DFT results

Q: What does an optimally tuned hybrid (PBE-based, with a spin-orbit correction) give for ZnHfN2 in P3m1?
A: The theoretical difference between the minimum direct gap and the fundamental gap with the optimally tuned hybrid functional is 0.38 eV.

Q: What does an optimally tuned hybrid (PBE-based) give for NaAlP2S6 in Fdd2, orthorhombic?
A: The theoretical difference between the minimum direct gap and the fundamental gap with the optimally tuned hybrid functional is 0.07 eV, the short-range HFX fraction αSR (tuned) is 32.4 % and the position variance ⟨r²⟩ − ⟨r⟩² of the tuning Wannier function is 3.75 Å².

Q: What does an optimally tuned hybrid (PBE-based, with a spin-orbit correction) give for Cu2CdSiTe2S2 in C2, monoclinic?
A: The theoretical difference between the minimum direct gap and the fundamental gap with the optimally tuned hybrid functional is 0.00 eV.

Q: What does an optimally tuned hybrid (PBE-based, with a spin-orbit correction) give for calcite-type InBO3 in R-3c, rhombohedral?
A: The theoretical difference between the minimum direct gap and the fundamental gap with the optimally tuned hybrid functional is 0.49 eV.

Task: estimate the an optimally tuned hybrid (PBE-based, with a spin-orbit correction) result for CuCd2AlSe4 in I-4, tetragonal.
Answer: theoretical difference between the minimum direct gap and the fundamental gap with the optimally tuned hybrid functional 0.00 eV

Task: estimate the an optimally tuned hybrid (PBE-based, with a spin-orbit correction) result for chalcopyrite CuInTe2.
Answer: theoretical difference between the minimum direct gap and the fundamental gap with the optimally tuned hybrid functional 0.00 eV

Task: estimate the an optimally tuned hybrid (PBE-based, with a spin-orbit correction) result for orthorhombic MgGeN2 in Pna2_1, orthorhombic.
Answer: theoretical difference between the minimum direct gap and the fundamental gap with the optimally tuned hybrid functional 0.00 eV

Q: What does an optimally tuned hybrid (PBE-based, with a spin-orbit correction) give for CuTaS3 in Pnma, orthorhombic?
A: The theoretical difference between the minimum direct gap and the fundamental gap with the optimally tuned hybrid functional is 0.02 eV.

Task: estimate the an optimally tuned hybrid (PBE-based) result for brookite TiO2.
Answer: theoretical difference between the minimum direct gap and the fundamental gap with the optimally tuned hybrid functional 0.00 eV, short-range HFX fraction αSR (tuned) 21.2 % and position variance ⟨r²⟩ − ⟨r⟩² of the tuning Wannier function 1.10 Å²

Task: estimate the an optimally tuned hybrid (PBE-based, with a spin-orbit correction) result for CaLu2O4 in Pnma, orthorhombic.
Answer: theoretical difference between the minimum direct gap and the fundamental gap with the optimally tuned hybrid functional 0.00 eV

Q: What does an optimally tuned hybrid (PBE-based, with a spin-orbit correction) give for BaMg2O3 in Immm?
A: The theoretical difference between the minimum direct gap and the fundamental gap with the optimally tuned hybrid functional is 0.22 eV.

Task: estimate the an optimally tuned hybrid (PBE-based, with a spin-orbit correction) result for TlTaBr3Cl3 in R3m, rhombohedral.
Answer: theoretical difference between the minimum direct gap and the fundamental gap with the optimally tuned hybrid functional 0.00 eV

Q: What does an optimally tuned hybrid (PBE-based, with a spin-orbit correction) give for Mg5Te4S in I-4m2, tetragonal?
A: The theoretical difference between the minimum direct gap and the fundamental gap with the optimally tuned hybrid functional is 0.00 eV.

Task: estimate the an optimally tuned hybrid (PBE-based, with a spin-orbit correction) result for LuCl3 in P6_3/mmc, hexagonal.
Answer: theoretical difference between the minimum direct gap and the fundamental gap with the optimally tuned hybrid functional 0.00 eV

Q: What does an optimally tuned hybrid (PBE-based, with a spin-orbit correction) give for CsInF3 in Fm-3m?
A: The theoretical difference between the minimum direct gap and the fundamental gap with the optimally tuned hybrid functional is 0.36 eV.

Q: What does an optimally tuned hybrid (PBE-based, with a spin-orbit correction) give for MgZnSe2 in Pmn2_1, orthorhombic?
A: The theoretical difference between the minimum direct gap and the fundamental gap with the optimally tuned hybrid functional is 0.00 eV.

Task: estimate the an optimally tuned hybrid (PBE-based, with a spin-orbit correction) result for LaGeBO5 in P31.
Answer: theoretical difference between the minimum direct gap and the fundamental gap with the optimally tuned hybrid functional 0.02 eV

Task: estimate the an optimally tuned hybrid (PBE-based, with a spin-orbit correction) result for Ag4SiO4 in P4_2/n, tetragonal.
Answer: theoretical difference between the minimum direct gap and the fundamental gap with the optimally tuned hybrid functional 0.30 eV

Q: What does an optimally tuned hybrid (PBE-based, with a spin-orbit correction) give for ScRhO3 in Pnma, orthorhombic?
A: The theoretical difference between the minimum direct gap and the fundamental gap with the optimally tuned hybrid functional is 0.03 eV.

Task: estimate the an optimally tuned hybrid (PBE-based, with a spin-orbit correction) result for Mg2SeS in R-3m.
Answer: theoretical difference between the minimum direct gap and the fundamental gap with the optimally tuned hybrid functional 0.91 eV

Q: What does an optimally tuned hybrid (PBE-based) give for MgAl2O4 in P21/c?
A: The theoretical difference between the minimum direct gap and the fundamental gap with the optimally tuned hybrid functional is 0.09 eV, the short-range HFX fraction αSR (tuned) is 36.9 % and the position variance ⟨r²⟩ − ⟨r⟩² of the tuning Wannier function is 0.86 Å².

Q: What does an optimally tuned hybrid (PBE-based) give for Na3VO4 in Pmn21?
A: The theoretical difference between the minimum direct gap and the fundamental gap with the optimally tuned hybrid functional is 0.07 eV, the short-range HFX fraction αSR (tuned) is 25.4 % and the position variance ⟨r²⟩ − ⟨r⟩² of the tuning Wannier function is 1.03 Å².

Q: What does an optimally tuned hybrid (PBE-based, with a spin-orbit correction) give for CdZn2Te3 in Cc?
A: The theoretical difference between the minimum direct gap and the fundamental gap with the optimally tuned hybrid functional is 0.00 eV.

Task: estimate the an optimally tuned hybrid (PBE-based, with a spin-orbit correction) result for AgBiP2Se6 in R-3, rhombohedral.
Answer: theoretical difference between the minimum direct gap and the fundamental gap with the optimally tuned hybrid functional 0.00 eV